Calculations on a MgPb<sub>2</sub>SSe<sub>2</sub>(010) slab [#44] (11.8 Å thick) with HSE yield a computed smallest direct gap of 1.816 eV.